Compound, Space group, Method, Remark, Result
Bi2HfNi4Sb2Zr2, I-42m, DFT-r2SCAN, -, Vzz(Hf) -1.40 ×10²¹ V/m²; η of the EFG at Hf 0.00; unsigned quadrupole coupling constant (QCC) of Hf 114 MHz; maximum hafnium nuclear quadrupole resonance (NQR) frequency 24.5 MHz; Vzz(Zr) -2.49 ×10²¹ V/m²; η of the EFG at Zr 0.00
Mg6Ir2Pt, P-3m1, DFT-r2SCAN, -, avg. Bader vol. (Mg) 6.0 Å^3; avg. Bader vol. (Ir) 41.9 Å^3; avg. Bader vol. (Pt) 28.9 Å^3
Cu3Pt2Zn3, Pmmm, DFT-r2SCAN, -, ρλ product along the least favorable axis 12.5 ×10⁻¹⁶ Ω m²
HfMn2Pd8, C2/m, DFT-r2SCAN, -, Fermi-level DOS projected onto Hf 5d orbitals (per eV per Hf atom) 0.66; Fermi-level DOS projected onto Mn 3d orbitals (per eV per Mn atom) 0.23; Fermi-level DOS projected onto Pd 4d orbitals (per eV per Pd atom) 0.25
Ca3In3PtSn2, P-62m, DFT-r2SCAN, -, optical reflectivity R at 450 nm 50 %; optical reflectivity R at 550 nm 61 %; optical reflectivity R at 633 nm 60 %; optical reflectivity R at 650 nm 59 %
S4UY, C2/m, r2SCAN+rVV10, -, calculated band gap Eg 1.11 eV
C3H6IN3S2, C2/c, r2SCAN+rVV10, -, n(S 3p) per atom summed over filled states 3.8; centre of gravity of the occupied S 3p states with respect to the top of the valence band -3.14 eV; n(I 5p) per atom summed over filled states 5.7; centre of gravity of the occupied I 5p states with respect to the top of the valence band -0.37 eV
Co7Ge3, C2/m, DFT-r2SCAN, -, rigidity modulus 73.0 GPa; Young's modulus 194 GPa; lateral contraction ratio ν 0.33; calculated density 9.09 g cm⁻³; modulus of hydrostatic compression 190 GPa; universal anisotropy 0.84
NbS4V, Cmm2, r2SCAN+rVV10, -, formation enthalpy -1.13 eV atom⁻¹
Hf2NPdTi, P4/mmm, DFT-r2SCAN, -, nearest-neighbour bond length d(Ti–N) 2.05 Å; nearest-neighbour bond length d(Hf–N) 2.19 Å; nearest-neighbour bond length d(Hf–Pd) 3.00 Å
Mg6Pt5Rh, Cmmm, DFT-r2SCAN, "metallic, and in good metals electrons carry most of the heat", K/G 2.94; longitudinal sound velocity vL 4.15 km s⁻¹; transverse speed of sound 2.01 km s⁻¹; average sound velocity 2.25 km s⁻¹; T_Debye 270 K; minimum lattice thermal conductivity κ_min 0.74 W/mK
C6H4BClFIO2, P-1, r2SCAN+rVV10, -, average Bader charge of C -0.05 e; average Bader charge of H 0.23 e; average Bader charge of B 2.30 e; average Bader charge of O -1.40 e; average Bader charge of I 1.10 e; average Bader charge of Cl -0.53 e